First-principles data

PBEsol ΔSCF on r²SCAN+rVV10 geometries run on bare m-HfO₂(1̄11) surface, surface Hf atom (bonded to 6 O, and to F of the adsorbate; 1.6 Å below the adsorbate-free surface's top heavy atom; one of 3 alike) beside the adsorbed product of the step WF5* → WF4* + F* (earlier: WF6 dissociates at its bond to F), coverage 0.76 per nm² (remark: its lab check passed, but had no case like this; its calibration, in a metal, may not carry over; the product may have lower forms; less sure for a transition metal in a compound) finished: core-level Hf 4f7/2 binding energy (from the vacuum level of the adsorbate-free surface, calibrated to one measured line) = 21.46 eV